P2S7 (P-1); HSE06 hybrid DFT; calculated band gap Eg 2.73 eV
Ti2BaAs2O (001) (P4/mmm), another termination; r2SCAN meta-GGA; E_surf 1.08 J m-2
WNi4 (I4/m), (110) surface, no spin; r2SCAN meta-GGA; electron work function 4.51 eV
BaTlNaO3 (Cc); HSE06 hybrid DFT; calculated band gap Eg 2.41 eV
tetragonal pentatungsten trisilicide; r2SCAN meta-GGA; bulk modulus 272 GPa
Ti2ScN3 (C2/m); r2SCAN meta-GGA; bulk modulus 267 GPa
Sc2Ti3Si4 (P21/c), (100) surface; r2SCAN meta-GGA; electron work function 4.79 eV
Hf3N (R-3c), interstitial He; r2SCAN meta-GGA; He-induced change in net cell magnetic moment (one atom added) 0.00 Bohr magnetons
CdCuAgSiS4 (I-4); HSE06 hybrid DFT; calculated direct band gap 2.12 eV; calculated band gap with SOC 2.10 eV
Be3SrO4 (0001) (P-62c); r²SCAN+rVV10 (remark: from the mean of two faces 1.7 eV apart); χ (semilocal DFT) 0.83 eV; VBM depth below vacuum (semi-local functional) 5.38 eV
TaNb4Ni4P4 (I4/m); r2SCAN meta-GGA; heat of formation -0.92 eV/atom
ScAsO3 (R3m), (12-32) surface; r2SCAN meta-GGA; E_surf 0.87 J m-2